Q: What does HSE12s give for a sheet of NbGeTe4 (space group Cmc21) (layer count 2)?
A: The work function is 4.70 eV.

Q: What does DFT (r2SCAN) give for a (10-10) film of CaSn2 (about 12 Å thick, with Ga for the outermost Sn)?
A: The work function is 4.06 eV.

Q: What does DFT-PBEsol give for Al2Te5 (space group I4/m)?
A: The bulk modulus is 22 GPa.

Task: estimate the hybrid DFT (HSE06) result for Bi_Nb in palmierite-type Ba3Nb2O8 (space group R-3m) (1 out of 4).
Answer: theoretical widest gap near the Fermi level 3.922 eV and theoretical gap between filled and empty levels 3.922 eV

Task: estimate the DFT-PBEsol result for K4HfTi3S8 (space group R-3m).
Answer: formation energy -1.45 eV per atom

Q: What does DFT (r2SCAN) give for Pd7GaAs2(1 0 0) surface (space group I4/mmm) (slab thickness = 7.9 Å)?
A: The density of states within about 0.2 eV of the Fermi level is 0.397 states/eV per atom.

Q: What does r2SCAN-L give for S_O (site 1 of 4) in La3GaO6 (space group Cmc21) (1 out of 24) (remark: doubtful: it includes the strain energy of another functional's geometry)?
A: The substitution energy is 2.70 eV.

Q: What does HSEsol give for Pt_Ag in Pd5AgP (space group P4/mmm) (1 out of 4)?
A: The density of states within about 0.4 eV of the Fermi level is 0.372 states/eV per atom.